Calculated properties

LDA run on palladium monotelluride [F-43m, no. 216] finished: near-Fermi-level density of states (DOS, window half-width ≈ 0.2 eV) = 0.760 states/eV per atom, average Fermi velocity = 7.781 10⁵ m/s, relative total energy (P63/mmc phase taken as zero) = 263.9 meV atom⁻¹
AM05 run on ZrNb [Pmm2], on the lattice of TaNb finished: near-Fermi-level density of states (DOS, window half-width ≈ 0.2 eV) = 1.567 states/eV per atom
r2SCAN run on TaSn2 [P6222, no. 180] finished: near-Fermi-level density of states (DOS, window half-width ≈ 0.2 eV) = 0.478 states/eV per atom, G_Hill = 76.34 GPa, E_Hill = 191.0 GPa, relative total energy (Fddd phase taken as zero) = 123.1 meV atom⁻¹, Poisson's ratio ν_H in the Hill approximation = 0.251, polycrystalline longitudinal sound velocity = 4.513 km/s
WC run on ThCr2Si2-type NpCo2Si2 (remark: not the ground state) finished: near-Fermi-level density of states (DOS, window half-width ≈ 0.2 eV) = 1.646 states/eV per atom, spin polarisation near the Fermi level = 66.42 %, largest single-site spin moment (m_max) = 3.165 Bohr magnetons
r2SCAN run on NiAs-type titanium monotelluride, at a pressure of 3 GPa finished: near-Fermi-level density of states (DOS, window half-width ≈ 0.2 eV) = 0.670 states/eV per atom, average Fermi velocity = 2.156 10⁵ m/s
SCAN+rVV10 run on CaNbO3 [Pm-3m, no. 221], fixed CaVO3 cell finished: near-Fermi-level density of states (DOS, window half-width ≈ 0.2 eV) = 0.188 states/eV per atom
PBEsol run on TiMoN2 [R-3m, no. 166] finished: near-Fermi-level density of states (DOS, window half-width ≈ 0.2 eV) = 0.537 states/eV per atom, average Fermi velocity = 5.441 10⁵ m/s
OFR2 run on Co2NiSi2 [P3m1, no. 156], fixed Pd2NiSi2 cell finished: near-Fermi-level density of states (DOS, window half-width ≈ 0.2 eV) = 0.832 states/eV per atom, spin polarisation near the Fermi level = -23.34 %, largest single-site spin moment (m_max) = 1.963 Bohr magnetons
r2SCAN run on Ta2Pt3 [Cmcm, no. 63] finished: near-Fermi-level density of states (DOS, window half-width ≈ 0.2 eV) = 0.832 states/eV per atom
r2SCAN run on CdSnSSe [Pmm2, no. 25], at a pressure of 2 GPa finished: near-Fermi-level density of states (DOS, window half-width ≈ 0.2 eV) = 0.200 states/eV per atom
mBEEF run on W2VS3Se3 [Cm, no. 8], -3% (100) biaxial strain finished: near-Fermi-level density of states (DOS, window half-width ≈ 0.2 eV) = 0.389 states/eV per atom
LDA run on rhenium hexachloride [P-31m, no. 162], -1% (0001) biaxial strain finished: near-Fermi-level density of states (DOS, window half-width ≈ 0.2 eV) = 0.751 states/eV per atom, largest single-site spin moment (m_max) = 0.001 Bohr magnetons
HSE06 run on BaAgAl6 [P4/mmm, no. 123] finished: near-Fermi-level density of states (DOS, window half-width ≈ 0.2 eV) = 0.223 states/eV per atom
r²SCAN+rVV10 run on TaPd3 [Pmmn], on the lattice of TaNi3 finished: near-Fermi-level density of states (DOS, window half-width ≈ 0.2 eV) = 0.391 states/eV per atom
HLE17 run on Sc2RuPd [Fm-3m, no. 225] finished: near-Fermi-level density of states (DOS, window half-width ≈ 0.2 eV) = 0.489 states/eV per atom, average Fermi velocity = 4.175 10⁵ m/s
PBEsol run on Au3Cu4Si [P4/mmm], at 9 GPa finished: near-Fermi-level density of states (DOS, window half-width ≈ 0.2 eV) = 0.295 states/eV per atom
PBEsol run on L12 Pt3Ga [Pm-3m], +6.75% shear strain between [110] and [001] finished: near-Fermi-level density of states (DOS, window half-width ≈ 0.2 eV) = 0.639 states/eV per atom, average Fermi velocity = 3.593 10⁵ m/s, energy relative to the unstrained structure = 23.40 meV atom⁻¹, shear stress = 7.491 GPa
PBEsol+SOC run on WAg [Pm-3m, no. 221], at a pressure of 9 GPa finished: near-Fermi-level density of states (DOS, window half-width ≈ 0.2 eV) = 1.171 states/eV per atom, average Fermi velocity = 3.614 10⁵ m/s
SCAN run on TiZrTaSe6 [P3m1, no. 156], under biaxial strain of +3% in the (0001) plane, other dimensions fixed finished: near-Fermi-level density of states (DOS, window half-width ≈ 0.2 eV) = 0.419 states/eV per atom
optB88-vdW run on Au2CuSn4 [R-3m, no. 166] finished: near-Fermi-level density of states (DOS, window half-width ≈ 0.2 eV) = 0.411 states/eV per atom
r²SCAN+D3(BJ)-ATM+SOC run on In4BiS3 [I4/mmm, no. 139], at a pressure of 6 GPa finished: near-Fermi-level density of states (DOS, window half-width ≈ 0.2 eV) = 0.334 states/eV per atom
PBEsol+SOC run on ScNbMnFe [P42/mmc] finished: near-Fermi-level density of states (DOS, window half-width ≈ 0.2 eV) = 0.955 states/eV per atom, largest single-site spin moment (m_max) = 0.378 Bohr magnetons, maximum absolute m_orb over all atomic sites = 0.015 Bohr magnetons
HISS run on ZrTi2Ta6 [C2/m] finished: near-Fermi-level density of states (DOS, window half-width ≈ 0.2 eV) = 1.000 states/eV per atom
MS-B86bl run on La5N4As [Immm] finished: near-Fermi-level density of states (DOS, window half-width ≈ 0.2 eV) = 0.080 states/eV per atom
r²SCAN+rVV10 run on Sn2Te3 [R-3m, no. 166] finished: near-Fermi-level density of states (DOS, window half-width ≈ 0.2 eV) = 0.483 states/eV per atom
r²SCAN-L run on V6Zn2N [P4/mmm], on the lattice of Ni6Zn2N finished: near-Fermi-level density of states (DOS, window half-width ≈ 0.2 eV) = 0.766 states/eV per atom
PBEsol run on beta-molybdenum monoboride, ε = +1.6% along [010], all other strain components zero (remark: doubtful: the k-mesh, or the interpolation on it, may be too coarse) finished: near-Fermi-level density of states (DOS, window half-width ≈ 0.2 eV) = 0.476 states/eV per atom, average Fermi velocity = 5.609 10⁵ m/s
HSE06 run on Mo2Nb2CN [P3m1, no. 156] finished: near-Fermi-level density of states (DOS, window half-width ≈ 0.2 eV) = 0.402 states/eV per atom
LDA run on NbCoNiAl [F-43m, no. 216] finished: near-Fermi-level density of states (DOS, window half-width ≈ 0.2 eV) = 1.111 states/eV per atom, average Fermi velocity = 1.981 10⁵ m/s, largest single-site spin moment (m_max) = 0.000 Bohr magnetons
r2SCAN run on ordered SnSe0.75Te1.25, freestanding sheet finished: near-Fermi-level density of states (DOS, window half-width ≈ 0.2 eV) = 0.202 states/eV per atom
PBEsol run on La2Pd2Cu [C2/m], on the lattice of La2Au2Cu finished: near-Fermi-level density of states (DOS, window half-width ≈ 0.2 eV) = 0.705 states/eV per atom
PBEsol run on InGa3AsSb3 [P3m1, no. 156], fixed InGa3PSb3 cell finished: near-Fermi-level density of states (DOS, window half-width ≈ 0.2 eV) = 0.071 states/eV per atom